Simulation summary

rev-vdW-DF2 predicts that Pd4Au3Ag2Sn3 (space group P-3m1) (-2.4% biaxial strain in the (11-20) plane) has a calculated electronic band gap of 0.00 eV.